Calculated properties

clean Si(001)-2×1, band of the wag of SbH2 bonded to Si (one mode per cell) at the reacting site after the step SbH3(g) → SbH2* + H* (at the two atoms of one dimer (bare Si and bare Si)), 2.4 nm² cell
functional: r²SCAN+rVV10
remark: not checked against measurements; the product may have lower forms
infrared intensity per cell for polarization perpendicular to the surface: 9.8 km/mol

hydroxyl-terminated α-Al₂O₃(0001) (15.3 μ-OH/nm²), band of the O-H stretch of hydrogen-bonded OH bonded to two Al (2 modes per cell) at the reacting site before the step O-H* + Ru(EtCp)2 → O-Ru(EtCp)* + EtCpH, 1.4 nm² per periodic cell
functional: r²SCAN+rVV10
remark: not checked against measurements
infrared intensity per cell for polarization perpendicular to the surface: 0.5 km/mol

germanium (100)-(2×1) surface with one OH group and one hydrogen atom per dimer and the groups lined up on one side of the row, band of the antisymmetric deformation of CH3 bonded to Si (6 modes per cell) at the reacting site after the step O-H* + SiMe3(NMe2) → O-SiMe3* + HNMe2, 1.3 nm² per periodic cell
functional: r²SCAN+rVV10
remark: not checked against measurements; the product may have lower forms
infrared intensity per cell for polarization perpendicular to the surface: 6.0 km/mol

HfO₂ (amorphous, surface OH: 6.7 nm⁻²), band of the bend of OH bonded to two Hf (the 3rd highest in wavenumber of 5 such; one mode per cell) at the reacting site before the step O-HfCl3* + H2O → O-HfCl2(OH)* + HCl (earlier: HfCl4 binds at O-H and loses Cl as HCl), 1.2 nm² per periodic cell
functional: rev-vdW-DF2
remark: not checked against measurements; one small patch, and a learned potential made the glass
infrared intensity per cell for polarization perpendicular to the surface: 46 km/mol

SiO₂(101) (α-cristobalite, 4.9 single silanols/nm²), band of the antisymmetric Si-O stretch of O bonded to two Si (one mode per cell) at the reacting site before the step O-SiMe3* + [AlMe2(OiPr)]2 → O-Al2Me3(OiPr)2* + SiMe4 (earlier: SiMe3(NMe2) binds at O-H and loses NMe2 as HNMe2), 1.6 nm² per periodic cell
functional: DFT (PBEsol)
remark: not checked against measurements; rough, from few k-points
in-plane IR intensity per cell (x + y): 9.7 km/mol

InGaZnO₄ (amorphous, surface OH: 6.9 nm⁻²), band of the Si-Cl stretch of Cl bonded to Si (mixed with the skeletal bend at Si bonded to Cl, two O and Si; the lower in wavenumber of 2 such; one mode per cell) at the reacting site after the step O-H* + O-Si(SiCl3)Cl2* → (O)2Si(SiCl3)Cl* + HCl (earlier: Si2Cl6 binds at O-H and loses Cl as HCl; SiCl3 = trichlorosilyl), 1.2 nm² per periodic cell
functional: rev-vdW-DF2
remark: not checked against measurements; one small patch, and a learned potential made the glass; the product may have lower forms
infrared intensity per cell for polarization perpendicular to the surface: 0.2 km/mol

(0001) surface of β-Si₃N₄ bearing 6.0 NH₂ and 6.0 NH per square nanometer, band of the N-H stretch of hydrogen-bonded NH bonded to two Si (one mode per cell) at the reacting site after the step N-H* + HfI4 → N-HfI3* + HI, 1.5 nm² per periodic cell
functional: rev-vdW-DF2
remark: not checked against measurements; the product may have lower forms
infrared intensity per cell for polarization perpendicular to the surface: 38 km/mol

clean Ru(0001), band of the rock of CH3 bonded to Ru and Si (mixed with the rock of CH3 bonded to Si; the highest in wavenumber of 3 such; one mode per cell) at the reacting site before the step Cl* + SiMe3* → SiMe3Cl (earlier: SiMe3Cl dissociates at its bond to Cl), 1.0 nm² per periodic cell
functional: DFT (PBEsol)
remark: not checked against measurements
infrared intensity per cell for polarization perpendicular to the surface: 37 km/mol